Calculated properties

We ran r²SCAN on Fe10CoPd in C2/m (uniaxial [010] strain of +2%, laterally clamped) and found that its mean distance to the closest neighbouring atom is 2.480 angstrom, its shortest center-to-vertex distance in the Fe coordination polyhedron is 2.452 angstrom and its longest Fe bond length in the first coordination shell is 3.039 angstrom.